DFT results

r2SCAN run on (100) GaAgBaGe2 surface (I-4m2, #119), 6.9 Å thick film finished: density of states within about 0.2 eV of the Fermi energy = 0.383 states/eV per atom
r2SCAN run on CaMnFeGe2 (I-4m2) finished: density of states within about 0.2 eV of the Fermi energy = 0.425 states/eV per atom, spin polarization near E_F = -1.81 %, highest spin magnetic moment among all atomic sites = 2.854 μB
BEEF-vdW run on Pt5Ta, film with its surfaces parallel to the (110) planes, film thickness ~14 Å, {311}-oriented with respect to the parent cubic axes finished: density of states within about 0.2 eV of the Fermi energy = 0.639 states/eV per atom
r2SCAN run on CoRh5 (P-3m1, #164) finished: density of states within about 0.2 eV of the Fermi energy = 1.192 states/eV per atom, spin polarization near E_F = -12.81 %, highest spin magnetic moment among all atomic sites = 2.166 μB